Computed values

WTaTe4 (tungsten tantalum telluride) (#187) / WC (remark: doubtful: it includes the strain energy of another functional's geometry) / formation energy -0.17 eV atom⁻¹
ZrSiO4 (P2) / LDA / formation energy -3.20 eV atom⁻¹; vs measured: ZrSiO4 (zircon, I41/amd): formation enthalpy -2033.4 kJ/mol, or -3.5125 eV/atom (298 K)
ordered AlP0.25As0.75 (#8) / PBE / formation energy -0.52 eV atom⁻¹
Ti2Nb2MnFe7 intermetallic (#156) / PET-OMat-S (machine-learned potential) / formation energy -0.22 eV atom⁻¹
ordered GeTe0.25Se0.75 (#160) / PBEsol (remark: doubtful: it includes the strain energy of another functional's geometry) / formation energy -0.17 eV atom⁻¹
CsRbO2 (Imm2) / r2SCAN / formation energy -1.13 eV atom⁻¹
MoSeTe (C2/m), sheet, 1 layer / PBE+D3(BJ) / formation energy -0.35 eV atom⁻¹
spinel CuCrTiS4 (#74) / MACE-MPA-0 (machine-learned potential) / formation energy -0.91 eV atom⁻¹